CHGNet 0.3.0 (machine-learned potential) predicts that InAgNi [P3m1] (ε_[1-100] = +2%, uniaxial) has a strain energy per atom of -1.024 meV per atom and a σ (uniaxial, tension positive) of -0.998 GPa.
DFT-PBE predicts that ZnTe [F-43m] (-2% biaxial strain in the (110) plane) has a strain energy per atom of 6.798 meV per atom and a mean in-plane stress (negative in compression) of -1.791 GPa.
CHGNet 0.3.0+D3(BJ) (machine-learned potential) predicts that Hf2SSe3 [P-3m1] (+2% biaxial strain in the (0001) plane) has a strain energy per atom of 3.536 meV per atom and a mean in-plane stress (negative in compression) of 1.300 GPa.
DFT-PBE gives HfO2 (hafnium oxide) [Pca21] (+1% uniaxial deformation along [100], cell otherwise fixed) a strain energy per atom of 0.982 meV per atom and a σ (uniaxial, tension positive) of 3.148 GPa.